First-principles data

With DFT-HSE06, we obtain for the point defect Er_Nb in ferroelectric LN (remark: this charge state isn't settled) a shortest Er–O bond length, q = 0 of 2.14 Å, a magnitude of the Er displacement from its lattice site for defect charge 0 of 0.11 Å, a shortest Er–O bond length, q = -2 of 2.14 Å and a magnitude of the Er displacement from its lattice site for defect charge -2 of 0.04 Å.